Calculated properties

[r2SCAN meta-GGA] beta-Zn2BaAs2 in I4/mmm, No. 139, neutral arsenic-site vacancy (V_{As}), 25-site supercell, all Δμ = 0 relative to the elemental phases (remark: doubtful: it includes the strain energy of another functional's geometry): formation energy = 2.19 eV
[PBE+D3] tetragonal ordered Sr0.5Ba0.5H2 in P4/mmm, No. 123, neutral hydrogen-site vacancy (V_{H}), 24-site supercell, all Δμ = 0 relative to the elemental phases: formation energy = 0.89 eV
[rev-vdW-DF2] trigonal MoW3SSe7 in P3m1, No. 156, neutral sulfur antisite on the selenium site (S_{Se}) (site 7 of 7), 36-site supercell, all Δμ = 0 relative to the elemental phases: formation energy = -0.62 eV
[PET-OMat-S (machine-learned potential)] InAl2GaO6 in R3, neutral Ga vacancy, 40-atom cell, from the pure elements: formation energy = 8.53 eV